First-principles data

crystal	symmetry	case	method	remark	transition level above valence band (+2/0) [eV]	transition level below conduction band (+2/0) [eV]	transition level above valence band (0/-1) [eV]	transition level below conduction band (0/-1) [eV]	transition level above valence band (-1/-2) [eV]	transition level below conduction band (-1/-2) [eV]
tetragonal Cu2GaBS4	I-4, tetragonal	S vacancy	r²SCAN with HSE06 band edges	further charges may be stable	0.42	2.66	1.84	1.24	2.21	0.87